Computed values

At the r2SCAN+SOC level, a ZrCuAl(11-20) slab (P-6m2) (6.3 Å thick) shows a calculated band-gap energy of 0.00 eV.
At the DFT-PBEsol level, the (100) surface of K2S3 (Cmc21) (10.8 Å film) shows an electron affinity χ of 3.41 eV.
At the r2SCAN+SOC level, a neutral Zr-on-Si antisite (next to 6 Sc and 3 Zr) in ScZrSi (P-62m) (27-atom cell, from the pure elements) (remark: doubtful: it includes the strain energy of another functional's geometry) shows an energy of formation of 3.52 eV.
According to N12, the neutral molybdenum self-interstitial in Ta2Nb2MoP5 (P-6m2) (30 atoms per supercell, pure elements as reference) (remark: doubtful: it includes the strain energy of another functional's geometry) has an energy of formation of 5.37 eV.
According to optB88-vdW, a neutral vacant nickel site in Rh2NiGa3 (P4/mmm) (24-atom simulation cell) has a near-Fermi-level density of states (DOS, window half-width ≈ 0.4 eV) of 0.433 states/eV per atom.
According to HISS, a SrNiAl2(110) slab (Cmcm) (7.7 Å thick) (remark: doubtful: it includes the strain energy of another functional's geometry) has a surface energy σ of 1.08 J/m2.
According to DFT-r2SCAN, a nickel diantimonide(001) slab (Pa-3) (9.3 Å thick) has a near-Fermi-level density of states (DOS, window half-width ≈ 0.2 eV) of 0.369 states/eV per atom.
According to DFT-HSE06, a PtNi6Zn2(100) slab (C2/m) (11.3 Å thick) (remark: doubtful) has a work function φ of 4.12 eV.
According to DFT-r2SCAN, Ta3Nb2Au (P4/mmm) has a calculated band-gap energy of 0.00 eV.
At the DFT (LDA) level, a Ti3MoIr2(100) slab (Cmmm) (8.7 Å thick) shows a work function φ of 4.45 eV.
According to DFT-HSE06, a film with its surfaces parallel to the (110) planes of Mg4In3Ga2 (slab thickness of about 8 Å, indexed in the ordered cell, In atoms nearest the surface replaced with Cd) has a calculated band-gap energy of 0.00 eV.
At the DFT (LDA) level, a neutral Sr vacancy (18-fold site) in SrPt5Sb (P-1) (42-atom cell, from the pure elements) (remark: doubtful: it includes the strain energy of another functional's geometry) shows an energy of formation of 5.81 eV.
According to DFT-PBEsol, a CaZn2GaAl(100) slab (Imm2) (6.1 Å thick) has a near-Fermi-level density of states (DOS, window half-width ≈ 0.2 eV) of 0.607 states/eV per atom.
According to r2SCAN+D3(BJ)+SOC, a nanosheet of CaCdI4 (C2/m) (2-layer-thick film) has an electron affinity χ of 3.93 eV.
According to SOGGA, ordered Hf0.5Zr0.5AsS (C2) has a near-Fermi-level density of states (DOS, window half-width ≈ 0.4 eV) of 0.192 states/eV per atom.
According to DFT-PBEsol, potassium on the tantalum site in θ-tantalum nitride (1-in-18 replacement) has a near-Fermi-level density of states (DOS, window half-width ≈ 0.4 eV) of 0.267 states/eV per atom.
At the DFT-PBEsol level, germanium on the aluminum site in CaAl2Te4 (Cccm) (1-in-12 replacement) shows a substitutional energy of 1.37 eV.
According to DFT (LDA), the (0001) surface of Ni2InGa2 (P-3m1) (9.7 Å film) has a near-Fermi-level density of states (DOS, window half-width ≈ 0.2 eV) of 0.400 states/eV per atom.
At the DFT-r2SCAN level, the (010) surface of MoRhP (Pnma) (7.8 Å film) shows a near-Fermi-level density of states (DOS, window half-width ≈ 0.2 eV) of 0.917 states/eV per atom.
According to MACE-MPA-0 (machine-learned potential), a strontium metasilicate(010) slab (Pna2_1) (16.9 Å thick) has a surface energy σ of 0.66 J/m2.
At the DFT-PBEsol level, Ti4NbN4 (I4/m) shows a near-Fermi-level density of states (DOS, window half-width ≈ 0.4 eV) of 0.445 states/eV per atom.
According to DFT-r2SCAN, a Ru2Ni(001) slab (Cmcm) (10.5 Å thick) has a surface energy σ of 2.54 J/m2.
According to DFT (LDA), a PdCu2Al(110) slab (F-43m) (8.3 Å thick) has a work function φ of 5.06 eV.
At the vdW-DF-C09 level, In2GaP2Sb (Imm2) shows a calculated band-gap energy of 0.30 eV.